Computed values

Crystal; Symmetry; Method; Electron effective mass [electron masses]
Ga₂ZnCu₂S₅; Cm; SG4; 0.14